GaN (gallium nitride), antisite gallium on the nitrogen sublattice, charge +2, spin 1, about C3v symmetry, nucleus: Ga with 4 N at 1.92 to 1.95 Å, 5.01 Å from the atom with the most spin, mean of 6 alike
functional: DD-PBE0 on HSE06 geometries
CQ(⁶⁹Ga): -9.42 MHz
N↑ − N↓ in the atom's Voronoi cell: 0.008 electrons

interstitial H atom at the Σ11 (113)[1-10] symmetric tilt boundary of fluorite-structured NiSi2, one solute atom per 0.72 nm²
functional: DFT-r2SCAN
remark: not checked against measurements
ΔW_sep per solute atom (Rice-Wang), solute at the most stable site of either fracture surface, negative for embrittlement: -0.69 eV
solute-induced change in work of separation, with the solute at its most stable site on either fracture surface: -0.15 J/m^2
E(solute at its most stable site on either fracture surface) − E(solute on an interstitial site in bulk NiSi2): -1.91 eV

Si(100)-(2×1), with one OH and one H on each dimer, and every OH on the same side of the row, Si atom (in a molecule with no bond to the surface; bonded to N and 3 C) of intact adsorbed SiMe3(NMe2), coverage 0.85 per nm²
functional: HSE06 ΔSCF on r2SCAN+rVV10 geometries
remark: its lab check passed, but had no case like this
binding energy Eb of the silicon 2p3/2 level with respect to the vacuum level of the surface without adsorbates (calibrated to one measured line): 105.47 eV
Si 2p3/2 BE shift from the substrate signal: 1.79 eV

the gas-phase dissociative ionization e⁻ + n-C6H14 → nBu⁺ (rearranged) + C2H5 + 2 e⁻, parent molecule: hexane
functional: ωB97M-V//ωB97X-D3(BJ)
0 K thermochemical limit for the reaction: 10.67 eV

sinoite (disilicon dinitride oxide), complex formed by an oxygen monovacancy and an oxygen monovacancy, charge -1, spin 1/2, about Cs symmetry, nucleus: Si with 1 O at 1.64 Å and 3 N at 1.72 to 1.74 Å, 3.07 Å from the atom with the most spin, mean of 2 alike
functional: PBEsol on HSE06 geometries
N↑ − N↓ in the atom's Voronoi cell: 0.003 electrons

amorphous SiO2 with 4.1 OH per nm², reaction O-[C4H12NSi]* + HfCp(NMe2)3 → O-Hf(C5H5)(NMe2)2* + [C4H12NSi]NMe2 (HfCp(NMe2)3 = (cyclopentadienyl)tris(dimethylamido)hafnium) at a full inhibitor layer of bis(dimethylamino)dimethylsilane (bound by SiMe2(NMe2)2 + H* → SiC4H12N* + C2H7N; 2.1 per nm²), less one molecule per cell,, 1.45 nm² cell, gas at 10 Pa
functional: transition-state theory on ωB97M-V//r2SCAN+rVV10
remark: not checked against measurements; one patch of a glass that a learned potential made; the reference layer relaxed to a lower form; the slab has a lower form; with estimated vibrations
log10 of the rate constant from the adsorbed state in s⁻¹ at 250 °C: -6.5

tetragonal HfO2 in P42/nmc with Al at 12.5% and Si at 6.25% of the cation sites and O vacancies at 3.12% of the O sites for charge neutrality, stress-free, one quasi-random Hf26Al4Si2O62 cell
functional: DFT-HSE06
remark: not checked against measurements; the tetragonal cell is distorted, and is tetragonal only on average
shortest axis of the pseudocubic unit cell: 5.001 Å
median of the three pseudocubic lattice parameters: 5.027 Å
largest pseudocubic lattice parameter: 5.208 Å

a single Mo adatom on Ta(110) with Cu in a quarter of its top layer
functional: r2SCAN+rVV10
remark: the added element's arrangement is assumed
adatom–surface-atom exchange energy: -1.477 eV

low-density non-crystalline InGaZnO4 (mass density 4.75 g/cm³), In atom (neighbours O at 2.10, 2.12, 2.15, 2.16, 2.23 and 2.56 Å; nearest metal Ga at 3.09 Å; 2.56 Å from the defect) at interstitial H (charge +1; as a hydroxyl; nearest metals Zn at 2.5 Å, In at 2.6 Å, Zn at 2.6 Å, In at 2.8 Å and In at 3.0 Å)
functional: LAK ΔSCF on r2SCAN geometries
remark: not checked against measurements; a learned potential made the glass; without the cell's charged background, about 0.2 eV higher per unit of positive charge
In 3d core-level shift (CLS) from the mean In binding energy in the pristine film: 0.34 eV

monoclinic hafnia (P21/c, #14), complex formed by substitutional nitrogen on the oxygen site and substitutional aluminum on the hafnium site, charge +2, on the O site with 3 Hf at 2.04 to 2.14 Å
functional: DFT-r2SCAN
remark: such values missed their lab check
O 1s binding energy shift from the defect-free crystal in the initial-state approximation, for one atom 1.9 Å from the defect centre (lower value of 2 site types at this distance): 1.92 eV
initial-state O 1s core-level shift (CLS, binding-energy scale) from pristine bulk for one atom in the shell 1.9 Å from the defect center, higher in value of the shell's 2 site classes: 2.26 eV
average change in oxygen 1s binding energy from its perfect-crystal value for 2 atoms 2.4 Å from the defect center (initial-state approximation): 0.33 eV
O 1s binding energy shift from the defect-free crystal in the initial-state approximation, for one atom 2.8 Å from the defect centre (lower value of 2 site types at this distance): 0.37 eV
initial-state O 1s core-level shift (CLS, binding-energy scale) from pristine bulk for one atom in the shell 2.8 Å from the defect center, higher in value of the shell's 2 site classes: 0.48 eV
average change in oxygen 1s binding energy from its perfect-crystal value for 2 atoms 3.1 Å from the defect center (initial-state approximation): 0.53 eV

ZrF4 (solid), framework structure, space group P42/m, 8 formula units per primitive cell
functional: rev-vdW-DF2
remark: this method missed its lab check on differences between like compounds; melting and decomposition are ignored; this functional's sublimation energies depend on the pseudopotentials
vapour pressure at 25 °C expressed as log₁₀(p/Pa): -17.9
vapour pressure at 400 °C expressed as log₁₀(p/Pa): 0.9
vapour pressure at 450 °C expressed as log₁₀(p/Pa): 1.9
vapour pressure at 500 °C expressed as log₁₀(p/Pa): 2.8
temperature giving 1 Torr saturation vapor pressure over the solid: 733 K

ZrO2(-111) (monoclinic, hydroxylated, bridging OH at 4.5 nm⁻²), surface Zr atom (bonded to 6 O, and to F of the adsorbate; 1.5 Å below the adsorbate-free surface's top heavy atom; one of 2 alike) beside reacted ClF3 (split into ClF (on O) and 2 × F (on Zr)), coverage 0.75 per nm²
functional: r2SCAN ΔSCF on r2SCAN+rVV10 geometries
remark: its lab check passed, but had no case like this; its calibration, in a metal, may not carry over; other products may be lower; less sure for a transition metal in a compound
binding energy Eb of the zirconium 3d5/2 level with respect to the vacuum level of the surface without adsorbates (calibrated to one measured line): 186.22 eV